How well do first-principles methods describe NaVF3 (Pnma)?

Curie-Weiss temperature
- calculated, r2SCAN+U: -14 K
- experiment: -52.5 K (distorted perovskite, magnetic susceptibility)
- experiment: -59 K (distorted perovskite, magnetic susceptibility)